Computed values

Task: estimate the RPBE//rev-vdW-DF2 result for the reaction 3 MoO2I2(g) → Mo(s) + 2 MoOI3(g) + 2 O2(g) (remark: this method missed its lab check, putting depositions too far uphill).
Answer: reaction energy (electronic) 9.99 eV, Gibbs free energy of reaction at 200 °C and 1 bar partial pressure of each gas 9.13 eV, Gibbs free energy of reaction at 300 °C and 1 bar partial pressure of each gas 8.96 eV and Gibbs free energy of reaction at 400 °C and 1 bar partial pressure of each gas 8.78 eV

Task: estimate the RPBE//rev-vdW-DF2 result for the reaction 23 Mo(s) + Mo(CH2CHCH2)4(g) → 12 Mo2C(s) + 10 H2(g) (remark: this method missed its lab check, putting depositions too far uphill).
Answer: reaction energy (electronic) -4.87 eV, Gibbs free energy of reaction at 200 °C and 1 bar partial pressure of each gas -12.42 eV, Gibbs free energy of reaction at 300 °C and 1 bar partial pressure of each gas -13.49 eV and Gibbs free energy of reaction at 400 °C and 1 bar partial pressure of each gas -14.61 eV

Q: What does optB88-vdW//rev-vdW-DF2 give for the reaction 9 Cu(P(CH3)3)Cp(g) + 13 Al(CH3)3(g) → Cu9Al4(s) + 9 AlCp(g) + 9 P(CH3)3(g) + 39 CH3(g) (remark: this method missed its lab check, putting depositions too far uphill)?
A: The reaction energy (electronic) is 69.79 eV, the Gibbs free energy of reaction at 200 °C and 1 bar partial pressure of each gas is 44.14 eV, the Gibbs free energy of reaction at 300 °C and 1 bar partial pressure of each gas is 39.63 eV and the Gibbs free energy of reaction at 400 °C and 1 bar partial pressure of each gas is 35.19 eV.

Task: estimate the RPBE//rev-vdW-DF2 result for the reaction Al(C2H5)3(g) + 1/4 [CuCl]4(g) → Cu(s) + Al(C2H5)2Cl(g) + 1/2 C2H4(g) + 1/2 C2H6(g) (remark: this method missed its lab check, putting depositions too far uphill).
Answer: reaction energy (electronic) -1.12 eV, Gibbs free energy of reaction at 200 °C and 1 bar partial pressure of each gas -1.56 eV, Gibbs free energy of reaction at 300 °C and 1 bar partial pressure of each gas -1.65 eV and Gibbs free energy of reaction at 400 °C and 1 bar partial pressure of each gas -1.74 eV

Q: What does optB88-vdW//rev-vdW-DF2 give for the reaction 1/4 TiSi2(s) + SiH3Cl(g) → 3/2 Si(s) + 1/4 TiCl4(g) + 3/2 H2(g) (remark: this method missed its lab check, putting depositions too far uphill)?
A: The reaction energy (electronic) is -0.35 eV, the Gibbs free energy of reaction at 200 °C and 1 bar partial pressure of each gas is -0.69 eV, the Gibbs free energy of reaction at 300 °C and 1 bar partial pressure of each gas is -0.76 eV and the Gibbs free energy of reaction at 400 °C and 1 bar partial pressure of each gas is -0.82 eV.

Q: What does rev-vdW-DF2 give for the reaction Ir(C2H4)2Cp(g) + 125/12 O2(g) → Ir(s) + 9 CO2(g) + 11/3 H2(g) + 17/6 H2O(g) (remark: this method missed its lab check, putting depositions too far uphill)?
A: The reaction energy (electronic) is -43.47 eV, the Gibbs free energy of reaction at 200 °C and 1 bar partial pressure of each gas is -45.93 eV, the Gibbs free energy of reaction at 300 °C and 1 bar partial pressure of each gas is -46.38 eV and the Gibbs free energy of reaction at 400 °C and 1 bar partial pressure of each gas is -46.84 eV.

Q: What does r²SCAN+rVV10//rev-vdW-DF2 give for the reaction Mo((CH3)3CN)2(N(CH3)2)2(g) + 2 SiHCl3(g) + 3 H2(g) → MoSi2(s) + 2 CH3C(CH2)CH3(g) + 2 CH3NCH2(g) + 6 HCl(g) + 2 NH3(g) (remark: this method missed its lab check, putting depositions too far uphill)?
A: The reaction energy (electronic) is 5.62 eV, the Gibbs free energy of reaction at 200 °C and 1 bar partial pressure of each gas is 1.04 eV, the Gibbs free energy of reaction at 300 °C and 1 bar partial pressure of each gas is 0.12 eV and the Gibbs free energy of reaction at 400 °C and 1 bar partial pressure of each gas is -0.79 eV.

Q: What does rev-vdW-DF2 give for the reaction 1/2 Co2(CO)8(g) + Si2H6(g) → CoSi2(s) + 4 CO(g) + 3 H2(g) (remark: this method missed its lab check, putting depositions too far uphill)?
A: The reaction energy (electronic) is 1.32 eV, the Gibbs free energy of reaction at 200 °C and 1 bar partial pressure of each gas is -2.31 eV, the Gibbs free energy of reaction at 300 °C and 1 bar partial pressure of each gas is -3.00 eV and the Gibbs free energy of reaction at 400 °C and 1 bar partial pressure of each gas is -3.68 eV.

Q: What does r²SCAN+rVV10//rev-vdW-DF2 give for the reaction Ti(CH3)Cl3(g) + 7/6 Si3H8(g) → TiSi2(s) + 3/2 SiCl2(g) + 25/6 H2(g) + CH4(g) (remark: this method missed its lab check, putting depositions too far uphill)?
A: The reaction energy (electronic) is 1.03 eV, the Gibbs free energy of reaction at 200 °C and 1 bar partial pressure of each gas is -1.34 eV, the Gibbs free energy of reaction at 300 °C and 1 bar partial pressure of each gas is -1.80 eV and the Gibbs free energy of reaction at 400 °C and 1 bar partial pressure of each gas is -2.26 eV.

Task: estimate the RPBE//rev-vdW-DF2 result for the reaction Cu(hfac)(vtms)(g) + 3 Al(CH3CH(CH2)CH3)3(g) → CuAl2(s) + Al(CH3CH(CH2)CH3)2(hfac)(g) + vtms(g) + 7/2 CH3CH(CH3)CH3(g) + 7/2 CH3C(CH2)CH3(g) (hfac: hexafluoroacetylacetonate, vtms: vinyltrimethylsilane, SiC5H12) (remark: this method missed its lab check, putting depositions too far uphill).
Answer: reaction energy (electronic) -3.47 eV, Gibbs free energy of reaction at 200 °C and 1 bar partial pressure of each gas -7.23 eV, Gibbs free energy of reaction at 300 °C and 1 bar partial pressure of each gas -7.97 eV and Gibbs free energy of reaction at 400 °C and 1 bar partial pressure of each gas -8.69 eV

Q: What does r²SCAN+rVV10//rev-vdW-DF2 give for the reaction IrH(PF3)4(g) + SiHCl3(g) + 1/2 H2(g) → IrSi(s) + 4 PF3(g) + 3 HCl(g) (remark: this method missed its lab check, putting depositions too far uphill)?
A: The reaction energy (electronic) is 3.96 eV, the Gibbs free energy of reaction at 200 °C and 1 bar partial pressure of each gas is 0.39 eV, the Gibbs free energy of reaction at 300 °C and 1 bar partial pressure of each gas is -0.29 eV and the Gibbs free energy of reaction at 400 °C and 1 bar partial pressure of each gas is -0.95 eV.

Q: What does RPBE//rev-vdW-DF2 give for the reaction Ru(Me-amd)2(CO)2(g) + 2 Al(CH3)3(g) → Ru(s) + 2 Al(Me-amd)(CH3)2(g) + C2H6(g) + 2 CO(g) (Me-amd: N,N'-dimethylacetamidinate) (remark: this method missed its lab check, putting depositions too far uphill)?
A: The reaction energy (electronic) is -1.92 eV, the Gibbs free energy of reaction at 200 °C and 1 bar partial pressure of each gas is -3.08 eV, the Gibbs free energy of reaction at 300 °C and 1 bar partial pressure of each gas is -3.32 eV and the Gibbs free energy of reaction at 400 °C and 1 bar partial pressure of each gas is -3.55 eV.

Task: estimate the rev-vdW-DF2 result for the reaction NiCp(NO)(g) + 2 SiH4(g) → NiSi2(s) + 2 C2H2(g) + CO(g) + 3 H2(g) + NH3(g) (remark: this method missed its lab check, putting depositions too far uphill).
Answer: reaction energy (electronic) 1.13 eV, Gibbs free energy of reaction at 200 °C and 1 bar partial pressure of each gas -1.68 eV, Gibbs free energy of reaction at 300 °C and 1 bar partial pressure of each gas -2.23 eV and Gibbs free energy of reaction at 400 °C and 1 bar partial pressure of each gas -2.79 eV

Task: estimate the rev-vdW-DF2 result for the reaction Rh(CH2CHCH2)(CO)2(g) + 1/4 N2H4(g) → Rh(s) + CH3CHCH2(g) + 2 CO(g) + 1/4 N2(g) (remark: this method missed its lab check, putting depositions too far uphill).
Answer: reaction energy (electronic) 0.61 eV, Gibbs free energy of reaction at 200 °C and 1 bar partial pressure of each gas -0.88 eV, Gibbs free energy of reaction at 300 °C and 1 bar partial pressure of each gas -1.16 eV and Gibbs free energy of reaction at 400 °C and 1 bar partial pressure of each gas -1.43 eV

Task: estimate the rev-vdW-DF2 result for the reaction 3 Al(CH3CH(CH2)CH3)3(g) + RhF6(g) → RhAl(s) + 2 AlF3(g) + 9 CH3C(CH2)CH3(g) + 9/2 H2(g) (remark: this method missed its lab check, putting depositions too far uphill).
Answer: reaction energy (electronic) -10.64 eV, Gibbs free energy of reaction at 200 °C and 1 bar partial pressure of each gas -20.13 eV, Gibbs free energy of reaction at 300 °C and 1 bar partial pressure of each gas -21.82 eV and Gibbs free energy of reaction at 400 °C and 1 bar partial pressure of each gas -23.52 eV

Task: estimate the RPBE//rev-vdW-DF2 result for the reaction 3 Mo(C6H6)2(g) + SiH3N(CH3)2(g) → Mo3Si(s) + 6 C6H6(g) + CH3NCH2(g) + 2 H2(g) (remark: this method missed its lab check, putting depositions too far uphill).
Answer: reaction energy (electronic) -5.62 eV, Gibbs free energy of reaction at 200 °C and 1 bar partial pressure of each gas -9.28 eV, Gibbs free energy of reaction at 300 °C and 1 bar partial pressure of each gas -10.00 eV and Gibbs free energy of reaction at 400 °C and 1 bar partial pressure of each gas -10.72 eV

Q: What does optB88-vdW//rev-vdW-DF2 give for the reaction 2 TiSi2(s) + TiF4(g) → 3 TiSi(s) + SiF4(g) (remark: this method missed its lab check, putting depositions too far uphill)?
A: The reaction energy (electronic) is -0.76 eV, the Gibbs free energy of reaction at 200 °C and 1 bar partial pressure of each gas is -0.55 eV, the Gibbs free energy of reaction at 300 °C and 1 bar partial pressure of each gas is -0.51 eV and the Gibbs free energy of reaction at 400 °C and 1 bar partial pressure of each gas is -0.48 eV.

Task: estimate the optB88-vdW//rev-vdW-DF2 result for the reaction Ni(iPr-dad)2(g) + SiH3CH3(g) → NiSi(s) + 11/3 CH3CCH(g) + 2 CH3CN(g) + 2 HCN(g) + 23/3 H2(g) (iPr-dad: 1,4-diisopropyl-1,4-diazabutadiene) (remark: this method missed its lab check, putting depositions too far uphill).
Answer: reaction energy (electronic) 13.60 eV, Gibbs free energy of reaction at 200 °C and 1 bar partial pressure of each gas 2.01 eV, Gibbs free energy of reaction at 300 °C and 1 bar partial pressure of each gas 0.01 eV and Gibbs free energy of reaction at 400 °C and 1 bar partial pressure of each gas -2.00 eV

Task: estimate the rev-vdW-DF2 result for the reaction Ti(CH3)Cl3(g) + 3 Al(CH3)3(g) → Al3Ti(s) + 7/2 C2H6(g) + 3 CH3Cl(g) (remark: this method missed its lab check, putting depositions too far uphill).
Answer: reaction energy (electronic) 0.33 eV, Gibbs free energy of reaction at 200 °C and 1 bar partial pressure of each gas 0.33 eV, Gibbs free energy of reaction at 300 °C and 1 bar partial pressure of each gas 0.26 eV and Gibbs free energy of reaction at 400 °C and 1 bar partial pressure of each gas 0.21 eV

Q: What does optB88-vdW//rev-vdW-DF2 give for the reaction Co(iPr-dad)2(g) + Al(C2H5)3(g) → CoAl(s) + 9 C2H4(g) + 4 HCN(g) + 7/2 H2(g) (iPr-dad: 1,4-diisopropyl-1,4-diazabutadiene) (remark: this method missed its lab check, putting depositions too far uphill)?
A: The reaction energy (electronic) is 12.18 eV, the Gibbs free energy of reaction at 200 °C and 1 bar partial pressure of each gas is 0.08 eV, the Gibbs free energy of reaction at 300 °C and 1 bar partial pressure of each gas is -2.08 eV and the Gibbs free energy of reaction at 400 °C and 1 bar partial pressure of each gas is -4.24 eV.

Task: estimate the optB88-vdW//rev-vdW-DF2 result for the balanced reaction TaF5(g) + 5 Al(CH3)3(g) ⟶ Ta(s) + 5 CH3(g) + 5 Al(CH3)2F(g) (remark: this method missed its lab check, putting depositions too far uphill).
Answer: reaction energy (electronic) 7.00 eV, Gibbs free energy of reaction at 200 °C and 1 bar partial pressure of each gas 3.82 eV, Gibbs free energy of reaction at 300 °C and 1 bar partial pressure of each gas 3.24 eV and Gibbs free energy of reaction at 400 °C and 1 bar partial pressure of each gas 2.66 eV

Task: estimate the optB88-vdW//rev-vdW-DF2 result for the reaction 2 Ni(acac)2(g) + 1/2 Si2Cl6(g) + 7/2 H2(g) → Ni2Si(s) + 4 CH3C(O)CHCCH2(g) + 3 HCl(g) + 4 H2O(g) (acac: acetylacetonate) (remark: this method missed its lab check, putting depositions too far uphill).
Answer: reaction energy (electronic) 7.89 eV, Gibbs free energy of reaction at 200 °C and 1 bar partial pressure of each gas 2.97 eV, Gibbs free energy of reaction at 300 °C and 1 bar partial pressure of each gas 1.98 eV and Gibbs free energy of reaction at 400 °C and 1 bar partial pressure of each gas 1.00 eV

Task: estimate the rev-vdW-DF2 result for the reaction PtSi(s) + Pt(MeCp)(CH3)3(g) → Pt2Si(s) + 5 C(s) + 4 CH4(g) (remark: this method missed its lab check, putting depositions too far uphill).
Answer: reaction energy (electronic) -5.59 eV, Gibbs free energy of reaction at 200 °C and 1 bar partial pressure of each gas -7.23 eV, Gibbs free energy of reaction at 300 °C and 1 bar partial pressure of each gas -7.54 eV and Gibbs free energy of reaction at 400 °C and 1 bar partial pressure of each gas -7.83 eV

Q: What does r²SCAN+rVV10//rev-vdW-DF2 give for the reaction Nb(N(CH3)2)5(g) + Si2H6(g) → NbSi2(s) + 5 CH3NCH2(g) + 11/2 H2(g) (remark: this method missed its lab check, putting depositions too far uphill)?
A: The reaction energy (electronic) is 5.18 eV, the Gibbs free energy of reaction at 200 °C and 1 bar partial pressure of each gas is -1.40 eV, the Gibbs free energy of reaction at 300 °C and 1 bar partial pressure of each gas is -2.57 eV and the Gibbs free energy of reaction at 400 °C and 1 bar partial pressure of each gas is -3.75 eV.